Simulation summary

tetragonal indium aluminum arsenide In7AlAs8 (space group P-42m, tetragonal) was studied in r2SCAN+rVV10, where its net spin moment equals 0.00 μ_B/atom.